First-principles data

DD-PBE0 on HSE06 geometries gives Mn on Hf's site in HfZrO4 in Pc (polar orthorhombic phase, Hf and Zr in alternate (001) planes, charge -1, spin 2, about C1 symmetry, nucleus: Mn with 6 O at 1.93 to 2.44 Å, part of the defect and with the most spin) (remark: not checked against measurements; the sign means little, as η is near 1) a nuclear quadrupole coupling constant of ⁵⁵Mn of -33.3 MHz. HSE gives Mn on Ga's site next to P on N's site in wurtzite GaN in P63mc (charge +1, spin 3/2, about Cs symmetry, nucleus: Mn with 3 N at 1.88 to 1.89 Å and 1 P at 2.21 Å, part of the defect and with the most spin) (remark: not checked against measurements) a nuclear quadrupole coupling constant of ⁵⁵Mn of -76.3 MHz and an EFG asymmetry parameter η of 0.69.